{"compound": "tetragonal BaYCa₂Pt", "space_group": "No. 123", "method": "PET-OMat-S (machine-learned potential)", "shear modulus (Hill average) [GPa]": 15.17, "Young's modulus (Hill average) [GPa]": 39.12, "elastic constant C11 [GPa]": 51.57, "elastic constant C12 [GPa]": 15.28, "elastic constant C13 [GPa]": 17.79, "elastic constant C33 [GPa]": 79.79}
{"compound": "hexagonal W₃Ta₂C₅", "space_group": "No. 187", "method": "SevenNet-0 (machine-learned potential)", "shear modulus (Hill average) [GPa]": 116.0, "Young's modulus (Hill average) [GPa]": 312.1, "elastic constant C11 [GPa]": 462.4, "elastic constant C12 [GPa]": 255.5, "elastic constant C13 [GPa]": 237.4, "elastic constant C33 [GPa]": 664.1}
{"compound": "cubic LaYAgZn", "space_group": "No. 216", "method": "PET-MAD-S 1.6 (machine-learned potential)", "shear modulus (Hill average) [GPa]": 20.43, "Young's modulus (Hill average) [GPa]": 54.44, "elastic constant C11 [GPa]": 72.95, "elastic constant C12 [GPa]": 44.65, "elastic constant C44 [GPa]": 26.14, "Poisson's ratio (Hill average)": 0.332}
{"compound": "ZrTiZn4", "space_group": "Pmmm", "method": "SevenNet-l3i5 (machine-learned potential)", "shear modulus (Hill average) [GPa]": 33.70, "Young's modulus (Hill average) [GPa]": 92.33, "Poisson's ratio (Hill average)": 0.370, "longitudinal speed of sound in a polycrystal [km/s]": 4.908, "transverse speed of sound in a polycrystal [km/s]": 2.231, "elastic Debye temperature [K]": 294.9}
{"compound": "orthorhombic Rb₂PdF₂Br₂", "space_group": "No. 25", "method": "PET-MAD-S 1.6 (machine-learned potential)", "shear modulus (Hill average) [GPa]": 8.84, "Young's modulus (Hill average) [GPa]": 22.93, "Poisson's ratio (Hill average)": 0.297, "longitudinal speed of sound in a polycrystal [km/s]": 2.718, "transverse speed of sound in a polycrystal [km/s]": 1.462, "elastic Debye temperature [K]": 161.5}
{"compound": "tetragonal TiIrRhIn", "space_group": "No. 119", "method": "PET-OMAD-S (machine-learned potential)", "shear modulus (Hill average) [GPa]": 82.39, "Young's modulus (Hill average) [GPa]": 217.8, "elastic constant C11 [GPa]": 280.3, "elastic constant C12 [GPa]": 152.1, "elastic constant C13 [GPa]": 173.4, "elastic constant C33 [GPa]": 273.8}
{"compound": "monoclinic RbAsS₂", "space_group": "No. 9", "method": "SevenNet-0 (machine-learned potential)", "shear modulus (Hill average) [GPa]": 4.07, "Young's modulus (Hill average) [GPa]": 10.75, "Poisson's ratio (Hill average)": 0.320, "longitudinal speed of sound in a polycrystal [km/s]": 2.400, "transverse speed of sound in a polycrystal [km/s]": 1.236, "elastic Debye temperature [K]": 126.0}
{"compound": "tetragonal B₄P₂AsSb", "space_group": "No. 115", "method": "PET-OMat-S (machine-learned potential)", "shear modulus (Hill average) [GPa]": 114.8, "Young's modulus (Hill average) [GPa]": 265.9, "elastic constant C11 [GPa]": 290.1, "elastic constant C12 [GPa]": 31.73, "elastic constant C13 [GPa]": 66.83, "elastic constant C33 [GPa]": 256.9}
{"compound": "triclinic Cs₂Ag₂ZrS₃Se", "space_group": "No. 1", "method": "DFT-r2SCAN", "shear modulus (Hill average) [GPa]": 13.58, "Young's modulus (Hill average) [GPa]": 34.31, "Poisson's ratio (Hill average)": 0.263, "longitudinal speed of sound in a polycrystal [km/s]": 3.044, "transverse speed of sound in a polycrystal [km/s]": 1.726}
{"compound": "rhombohedral Sr₂CdCu", "space_group": "No. 160", "method": "MACE-MPA-0 (machine-learned potential)", "shear modulus (Hill average) [GPa]": 8.02, "Young's modulus (Hill average) [GPa]": 21.05, "elastic constant C11 [GPa]": 34.09, "elastic constant C12 [GPa]": 19.59, "elastic constant C13 [GPa]": 10.95, "elastic constant C33 [GPa]": 23.92}
{"compound": "AgCuHgGeSe4", "space_group": "I-4", "method": "DFT-PBEsol", "shear modulus (Hill average) [GPa]": 18.53, "Young's modulus (Hill average) [GPa]": 50.50, "elastic constant C11 [GPa]": 78.30, "elastic constant C12 [GPa]": 54.44, "elastic constant C13 [GPa]": 53.73, "elastic constant C33 [GPa]": 70.84}
{"compound": "trigonal CaMg₅P₄", "space_group": "No. 164", "method": "SevenNet-l3i5+D3(BJ) (machine-learned potential)", "shear modulus (Hill average) [GPa]": 26.26, "Young's modulus (Hill average) [GPa]": 70.03, "elastic constant C11 [GPa]": 110.1, "elastic constant C12 [GPa]": 64.52, "elastic constant C13 [GPa]": 44.33, "elastic constant C33 [GPa]": 107.4}
{"compound": "tetragonal Nb₃Pt₄", "space_group": "No. 139", "method": "MACE-MPA-0 (machine-learned potential)", "shear modulus (Hill average) [GPa]": 41.93, "Young's modulus (Hill average) [GPa]": 117.5, "elastic constant C11 [GPa]": 217.2, "elastic constant C12 [GPa]": 213.6, "elastic constant C13 [GPa]": 147.0, "elastic constant C33 [GPa]": 324.4}
{"compound": "monoclinic ordered LaHf₀.₇₅Zr₀.₂₅Ge", "space_group": "No. 12", "method": "MACE-MPA-0 (machine-learned potential)", "shear modulus (Hill average) [GPa]": 29.11, "Young's modulus (Hill average) [GPa]": 74.50, "highest zone-centre vibration of the computed cell [cm⁻¹]": 143.5, "energy of mixing from LaZrGe and LaHfGe in the I4/mmm structure [meV/atom]": -0.697, "Poisson's ratio (Hill average)": 0.280, "longitudinal speed of sound in a polycrystal [km/s]": 3.445}
{"compound": "Al2Ni3As", "space_group": "R-3m", "method": "MACE-MPA-0 (machine-learned potential)", "shear modulus (Hill average) [GPa]": 46.63, "Young's modulus (Hill average) [GPa]": 125.3, "elastic constant C11 [GPa]": 195.4, "elastic constant C12 [GPa]": 81.33, "elastic constant C13 [GPa]": 89.51, "elastic constant C33 [GPa]": 319.8}
{"compound": "Sc6Ru2LiAg3", "space_group": "I4mm", "method": "PET-OMat-S (machine-learned potential)", "shear modulus (Hill average) [GPa]": 34.29, "Young's modulus (Hill average) [GPa]": 89.67, "highest zone-centre vibration of the computed cell [cm⁻¹]": 348.1, "energy of mixing from Sc3RuAg2 and Sc3RuLi2 in the P4/mmm structure [meV/atom]": -13.89, "Poisson's ratio (Hill average)": 0.307, "longitudinal speed of sound in a polycrystal [km/s]": 4.598}
{"compound": "Sn2SiGeSe8", "space_group": "P-1", "method": "PET-OMat-S+D3(BJ) (machine-learned potential)", "shear modulus (Hill average) [GPa]": 18.15, "Young's modulus (Hill average) [GPa]": 47.10, "highest zone-centre vibration of the computed cell [cm⁻¹]": 336.3, "energy of mixing from SnGeSe4 and SnSiSe4 in the C2/m structure [meV/atom]": 0.253, "Poisson's ratio (Hill average)": 0.298}
{"compound": "rhombohedral Mg₂TiGeO₆", "space_group": "No. 146", "method": "PET-OMAD-S (machine-learned potential)", "shear modulus (Hill average) [GPa]": 86.63, "Young's modulus (Hill average) [GPa]": 222.3, "highest zone-centre vibration of the computed cell [cm⁻¹]": 689.6, "energy of mixing from MgTiO3 and MgGeO3 in the R-3 structure [meV/atom]": 27.58, "Poisson's ratio (Hill average)": 0.283, "longitudinal speed of sound in a polycrystal [km/s]": 8.068}
{"compound": "tetragonal MoMn₄", "space_group": "No. 87", "method": "MACE-MPA-0 (machine-learned potential)", "shear modulus (Hill average) [GPa]": 62.29, "Young's modulus (Hill average) [GPa]": 157.8, "elastic constant C11 [GPa]": 202.1, "elastic constant C12 [GPa]": 46.60, "elastic constant C13 [GPa]": 94.17, "elastic constant C33 [GPa]": 143.2}
{"compound": "monoclinic Cu₂GeSTeSe", "space_group": "No. 4", "method": "DFT-PBEsol", "shear modulus (Hill average) [GPa]": 27.81, "Young's modulus (Hill average) [GPa]": 73.48, "Poisson's ratio (Hill average)": 0.321, "longitudinal speed of sound in a polycrystal [km/s]": 4.332, "transverse speed of sound in a polycrystal [km/s]": 2.223, "elastic Debye temperature [K]": 266.3}
{"compound": "tetragonal MoCu₂", "space_group": "No. 139", "method": "PET-OMat-S (machine-learned potential)", "shear modulus (Hill average) [GPa]": 54.92, "Young's modulus (Hill average) [GPa]": 148.8, "elastic constant C11 [GPa]": 269.1, "elastic constant C12 [GPa]": 120.0, "elastic constant C13 [GPa]": 149.0, "elastic constant C33 [GPa]": 180.3}
{"compound": "orthorhombic Ca₂IrCuN₂", "space_group": "No. 47", "method": "PET-OMat-S (machine-learned potential)", "shear modulus (Hill average) [GPa]": 49.47, "Young's modulus (Hill average) [GPa]": 128.0, "Poisson's ratio (Hill average)": 0.294, "longitudinal speed of sound in a polycrystal [km/s]": 5.234, "transverse speed of sound in a polycrystal [km/s]": 2.826, "elastic Debye temperature [K]": 370.7}
{"compound": "triclinic lithium calcium borate (LiCaBO₃)", "space_group": "No. 2", "method": "DFT-PBEsol", "shear modulus (Hill average) [GPa]": 30.44, "Young's modulus (Hill average) [GPa]": 80.92, "Poisson's ratio (Hill average)": 0.329, "longitudinal speed of sound in a polycrystal [km/s]": 6.713, "transverse speed of sound in a polycrystal [km/s]": 3.387}
{"compound": "tetragonal Hf₄CuGa", "space_group": "No. 97", "method": "MACE-MPA-0 (machine-learned potential)", "shear modulus (Hill average) [GPa]": 38.50, "Young's modulus (Hill average) [GPa]": 104.1, "elastic constant C11 [GPa]": 162.1, "elastic constant C12 [GPa]": 114.6, "elastic constant C13 [GPa]": 87.25, "elastic constant C33 [GPa]": 159.0}
{"compound": "hexagonal Ti₆CN₅", "space_group": "No. 187", "method": "PET-OMat-S (machine-learned potential)", "shear modulus (Hill average) [GPa]": 134.6, "Young's modulus (Hill average) [GPa]": 342.3, "elastic constant C11 [GPa]": 474.6, "elastic constant C12 [GPa]": 118.6, "elastic constant C13 [GPa]": 98.13, "elastic constant C33 [GPa]": 689.3}
{"compound": "monoclinic ordered In₀.₂Ga₀.₄Al₀.₄Sb", "space_group": "No. 8", "method": "PET-OMat-S (machine-learned potential)", "shear modulus (Hill average) [GPa]": 24.83, "Young's modulus (Hill average) [GPa]": 62.57, "Poisson's ratio (Hill average)": 0.260, "Vickers hardness (empirical estimate) [GPa]": 3.749, "longitudinal speed of sound in a polycrystal [km/s]": 3.969, "transverse speed of sound in a polycrystal [km/s]": 2.260}
{"compound": "monoclinic Ba₂SnI₆", "space_group": "No. 12", "method": "rVV10", "shear modulus (Hill average) [GPa]": 6.16, "Young's modulus (Hill average) [GPa]": 16.39, "Poisson's ratio (Hill average)": 0.330}
{"compound": "monoclinic Cs₂RbAuC₄N₄", "space_group": "No. 9", "method": "DFT-PBEsol", "shear modulus (Hill average) [GPa]": 4.49, "Young's modulus (Hill average) [GPa]": 12.16, "highest zone-centre vibration of the computed cell [cm⁻¹]": 2093, "energy of mixing from Cs3AuC4N4 and Rb3AuC4N4 in the R3c structure [meV/atom]": 1.027, "Poisson's ratio (Hill average)": 0.356, "longitudinal speed of sound in a polycrystal [km/s]": 2.305}
{"compound": "triclinic ordered BaTe₁.₅S₀.₅", "space_group": "No. 1", "method": "DFT-PBEsol", "shear modulus (Hill average) [GPa]": 9.33, "Young's modulus (Hill average) [GPa]": 25.35, "highest zone-centre vibration of the computed cell [cm⁻¹]": 259.2, "Poisson's ratio (Hill average)": 0.359, "longitudinal speed of sound in a polycrystal [km/s]": 2.853, "transverse speed of sound in a polycrystal [km/s]": 1.337}
{"compound": "rhombohedral In₃Al₂As₃Bi₂", "space_group": "No. 160", "method": "DFT-PBEsol", "shear modulus (Hill average) [GPa]": 23.47, "Young's modulus (Hill average) [GPa]": 60.80, "elastic constant C11 [GPa]": 85.69, "elastic constant C12 [GPa]": 32.70, "elastic constant C13 [GPa]": 28.46, "elastic constant C33 [GPa]": 94.76}
{"compound": "orthorhombic Y₃ScAg₆", "space_group": "No. 38", "method": "PET-MAD-S 1.6 (machine-learned potential)", "shear modulus (Hill average) [GPa]": 28.48, "Young's modulus (Hill average) [GPa]": 75.28, "highest zone-centre vibration of the computed cell [cm⁻¹]": 181.7, "energy of mixing from Sc2Ag3 and Y2Ag3 in the I4/mmm structure [meV/atom]": 9.793, "Poisson's ratio (Hill average)": 0.322, "longitudinal speed of sound in a polycrystal [km/s]": 3.834}
{"compound": "Al3BP3Sb", "space_group": "Amm2", "method": "PET-MAD-S 1.6 (machine-learned potential)", "shear modulus (Hill average) [GPa]": 52.15, "Young's modulus (Hill average) [GPa]": 129.4, "Poisson's ratio (Hill average)": 0.240, "Vickers hardness (empirical estimate) [GPa]": 7.875, "longitudinal speed of sound in a polycrystal [km/s]": 6.933, "transverse speed of sound in a polycrystal [km/s]": 4.053}